Crystal & Space group & Theory & Permittivity at 633 nm (ε1) & Permittivity at 633 nm (ε2) \\
\hline
GaAu$_4$Ca$_5$ & #123 & r2SCAN & -6.7 & 4.6 \\
Mg$_2$YS$_3$ & #164 & r2SCAN & 3.7 & 2.4 \\
Ba2PdCuP2 & P-6m2 & r2SCAN & 5.5 & 7.0 \\
Al$_2$Nb & #65 & r2SCAN & 1.3 & 17 \\
ZrRu2IrB & P4/mmm & r2SCAN & 18 & 15 \\
SnInRu$_2$ & #123 & r2SCAN & 8.9 & 19 \\
In$_6$Y$_5$ & #71 & r2SCAN & 2.3 & 22 \\
Zn$_2$Sr$_2$Ge & #12 & r2SCAN & 0.12 & 14 \\
Pt$_4$Pd$_4$Mn & #139 & r2SCAN & -12 & 22 \\
ordered ScGa$_{1.5}$Al$_{1.5}$ & #47 & r2SCAN & 11 & 39 \\
Al$_3$AuNb$_{12}$ & #47 & r2SCAN & -7.7 & 30 \\
AgYP$_2$ & #129 & r2SCAN & 5.7 & 9.6 \\